Computed values

According to WC, the (110) surface of ZrPbO4 (space group I41/a) (3.7 Å film) has a computed band gap of 1.17 eV.
At the HSE06 level, a (11-20) thin film of ZrLiSe2 (~11 Å thick) shows a computed band gap of 0.00 eV.
At the HSE06 level, ordered K0.25Na1.75O (space group P3m1, #156) shows a computed band gap of 1.73 eV.
At the HISS level, an isolated sheet of Ga2In2Se5Te (space group Cm, #8) (1L) shows a computed band gap of 1.46 eV.
At the GGA-PBEsol level, the (10-10) face of CmCl3 (space group P63/m, #176) (12.7 Å thick film) shows a computed band gap of 2.45 eV.
According to HSE06+D3(BJ), MoNb2Se6 (space group C2/m, #12) has a computed band gap of 0.00 eV.
At the HSE06+D3(BJ) level, V2PtSe6 (space group C2/m, #12) shows a computed band gap of 0.00 eV.
According to HSE06, the (100) surface of LaZnNiGe2 (space group I-4m2) (4.1 Å film) has a computed band gap of 0.00 eV.
According to HSE06, SnCsFBr2 (space group P21/m, #11) has a computed band gap of 3.61 eV.
At the HISS level, the (110) face of calcium squarate (CaC4O4) (space group I41/amd, #141) (7.3 Å thick film) shows a computed band gap of 5.83 eV.
According to GGA-PBEsol, the (100) surface of LaCoAl (space group P21/c) (9.4 Å film) has a computed band gap of 0.00 eV.
According to HSE06, a (001) thin film of AlCu2 (ca. 11 Å thick, outermost aluminum exchanged for indium) has a computed band gap of 0.00 eV.
At the GGA-PBEsol level, the (11-20) surface of MgAcReO6 (space group P312) (10.5 Å film) shows a computed band gap of 0.92 eV.
At the HSE06 level, the (001) face of Zn4Au2Zr3 (space group C2/m, #12) (14.0 Å thick film) shows a computed band gap of 0.00 eV.
At the HSE06 level, V3AsN (space group Cmcm, #63) shows a computed band gap of 0.00 eV. When V3AsN (Cmcm) is measured, the band gap is 0 eV (filled Re3B type, a metal, no gap).
According to HSEsol, the (010) surface of Ba3Ga2Ge2 (space group Immm) (12.4 Å film) has a computed band gap of 0.00 eV.
According to HSE06, chalcopyrite BeSiN2 (space group I-42d) has a computed band gap of 4.89 eV.
At the WC level, the (100) face of arsenopyrite-type FeAsTe (11.2 Å thick film) (remark: doubtful: the gap is so narrow that the bands may be crossed or inverted) shows a computed band gap of 0.04 eV.
According to r²SCAN, Ag2Ga2SeTe3 (space group C2) has a computed band gap of 0.72 eV.
At the HISS level, Al5Ni (space group P4/mmm, #123) shows a computed band gap of 0.00 eV.
According to HSEsol, TiPt3TeSe7 (space group Cm, #8) has a computed band gap of 0.00 eV.
According to r²SCAN, the (100) face of LaBaSi2 (space group Cmcm, #63) (11.4 Å thick film) has a computed band gap of 0.00 eV.
At the mBEEF level, CsIF (space group I4/mmm) shows a computed band gap of 2.57 eV.
According to AM05, the (101) face of PdNb2 (space group I4/mcm, #140) (4.0 Å thick film) has a computed band gap of 0.00 eV.